Simulation summary

Compound & Symmetry & Theory & Intraband plasma frequency [eV] & Root-mean-square Fermi velocity [×10⁵ m/s] & ρ0 × λ [×10⁻¹⁶ Ω m²] & Minimum plasma frequency [eV] & Largest intraband plasma frequency [eV] & ρλ product along the best axis [×10⁻¹⁶ Ω m²] \\
\hline
MgNi6In5 & Immm & r²SCAN & 5.94 & 6.63 & 9.54 & 5.60 & 6.14 & 8.97 \\